At the r2SCAN level, an O atom (bonded to 2 In and 1 Ga at 1.84 to 2.18 Å) (the lower in coupling of 2 such) in amorphous In-Ga oxide (In:Ga = 1:1) (defect-free, quenched sample 3) (remark: such values missed their lab check; a learned potential made the glass) shows a ¹⁷O quadrupole coupling C_Q (eQV_zz/h) of 4.60 MHz and an EFG tensor asymmetry of 0.55.
According to scalar-relativistic r2SCAN, a two-atom system of uncharged O and Ru in free space (lowest-lying electronic state obtained) has a highest occupied molecular orbital (HOMO) energy at r = 0.45 Å of -4.09 eV, a highest occupied molecular orbital (HOMO) energy at r = 0.5 Å of -4.01 eV, a highest occupied molecular orbital (HOMO) energy at r = 0.6 Å of -3.25 eV, a highest occupied molecular orbital (HOMO) energy at r = 0.7 Å of -3.77 eV, a highest occupied molecular orbital (HOMO) energy at r = 0.8 Å of -3.78 eV and a highest occupied molecular orbital (HOMO) energy at r = 0.9 Å of -3.90 eV.
According to HSE06 ΔSCF on r2SCAN geometries, a Zn atom (with a share of the trapped electrons; neighbours O at 2.03, 2.03 and 2.07 Å; nearest metal In at 2.62 Å; 2.39 Å from the defect) at interstitial H (charge -1; as a hydroxyl; nearest metals Zn at 2.4 Å, In at 2.6 Å, Zn at 2.6 Å, In at 2.7 Å and Zn at 2.9 Å) in a-InGaZnO (In:Ga:Zn = 5:1:3) (remark: not checked against measurements; a learned potential made the glass; it may ionize in a larger cell; metals trap two of the electrons, and in HSE06 such forms are almost never as stable as charge +1; includes a lasting rearrangement of the glass; without the cell's charged background, about 0.2 eV higher per unit of positive charge) has a Zn 2p binding energy relative to the average for zinc in the defect-free film of 0.06 eV.
According to r2SCAN-D4//ωB97X-D3(BJ), the gas-phase dissociative ionization e⁻ + SnMe2Br → SnMe2⁺ + Br + 2 e⁻ (remark: not checked against measurements) has a thermodynamic threshold (T = 0 K) of 10.23 eV.